Computed values

When Ga6PAs5 [R3] is calculated with evGW@r2SCAN, the calculated widest gap near the Fermi level is 1.727 eV and the calculated gap between filled and empty levels is 1.727 eV.
We ran HISS on S substituting for Br in CsScCdBr6 [P312] (1 in 18) (remark: doubtful) and found that its calculated widest gap near the Fermi level is 2.555 eV.
We ran r2SCANh on a neutral Ag-on-Se antisite in Ba2Ag2SeTeF2 [P4mm] (32-atom cell) (remark: doubtful) and found that its calculated widest gap near the Fermi level is 1.557 eV and its net spin moment of the cell is 1 μB.
We ran HISS on Zn3Mg3S5Se [Cm] and found that its calculated widest gap near the Fermi level is 4.159 eV and its calculated gap between filled and empty levels is 4.159 eV.
When the Ge_Sn defect (next to 3 Se and 3 Te) in Sn2Pb5Se2Te5 [Cm] (site fraction 1/6) is calculated with HSE06 (remark: doubtful: the cells may differ in a second way, such as a distortion that only some of them made, so their differences needn't come from the stated change), the calculated widest gap near the Fermi level is 0.897 eV and the calculated gap between filled and empty levels is 0.897 eV.
When Al substituting for Zn (site 4 of 5) in CdZn5Te6 [P3m1] (1 in 15) is calculated with PBEsol, the calculated widest gap near the Fermi level is 0.695 eV and the calculated gap between filled and empty levels is 0.000 eV.
We ran HSE06 on Ta substituting for Zr in a sheet of ZrTiI4 (1 in 6) (remark: doubtful) and found that its calculated widest gap near the Fermi level is 0.881 eV and its calculated gap between filled and empty levels is 0.881 eV.
We ran HSE06 on a neutral Te-on-In antisite in a sheet of AuInTe2 (32-atom cell) and found that its calculated widest gap near the Fermi level is 1.024 eV, its calculated gap between filled and empty levels is 1.024 eV, its net spin moment of the cell is 1 μB and its largest spin moment on one atom is 0.347 μB.